First-principles data

1. Ca<sub>2</sub>LaTaO<sub>6</sub> in R-3, no. 148: CAM-B3LYP calculated E<sub>g</sub> 8.5 eV
2. ordered AlAs<sub>0.75</sub>Sb<sub>0.25</sub> in Pmm2, no. 25, -0.5% (001) biaxial strain: PBEsol calculated E<sub>g</sub> 0.7 eV